First-principles data

MgSb2 (P21/m), (010) surface, 6.0 Å film
functional: DFT-PBEsol
avg. NN distance r_NN: 2.874 Å
separation of the film's two opposite outermost atomic planes: 4.426 Å
closest atom–atom distance: 2.829 Å